Calculations on InGa2Sb3 (#36) with GGA-PBEsol yield a shear modulus (Hill average) of 26.12 GPa, a Young's modulus (Hill average) of 66.31 GPa, a Poisson's ratio (Hill average) of 0.269, a Vickers hardness (empirical estimate) of 3.944 GPa, a longitudinal speed of sound in a polycrystal of 3.833 km/s and a transverse speed of sound in a polycrystal of 2.153 km/s.